Calculated properties

Within GFN1-xTB (tight binding), NbMoS4 in P-6m2 is found to have an atomic volume of 17.0 Å3/atom.

Within DFT-r2SCAN, NaAlV3O8 (sodium aluminum vanadium oxide) in Cm, #8 is found to have a largest atomic spin magnetic moment of 1.170 μB.

Within PET-OMAD-S (machine-learned potential), ZrN (zirconium nitride) in P63/mmc, #194 ((0001) plane strained biaxially by -3%) is found to have an E(ε) − E(0) of 34.35 meV per atom and an average in-plane normal stress (+ tensile, − compressive) of -15.87 GPa.

As3BiCu4S4 in Pm, #6 ((001) plane strained biaxially by -0.8%) was studied in RPBE+D3 (remark: doubtful: the average over energy may be far from the value at the Fermi level itself, and can even change the other way), where its density of states N(E) averaged over approximately EF ± 0.4 eV equals 0.122 states/eV per atom.

Within DFT-PBEsol, Be3CdO4 (beryllium cadmium oxide) in Pm, #6 ((001) plane strained biaxially by +1.5%) is found to have a first-shell Cd bond distance (max.) of 2.192 Å and a strain along the (001) plane normal of -1.247 %.

AgPb2Sn2 in Ccc2 was studied in PET-OMAD-S (machine-learned potential), where its lowest optical-branch frequency at the BZ center (negative for an imaginary mode) equals 17.15 cm-1.

Within DFT-PBEsol, BeCTeTi in R3m, #160 (remark: doubtful: it includes the strain energy of another functional's geometry) is found to have a formation enthalpy of 0.30 eV/atom.

Within WC, Cd2SeTe in P-4m2 (+3% biaxial strain in the (001) plane) (remark: without LO-TO splitting) is found to have an ω_max(Γ) of 167 cm-1.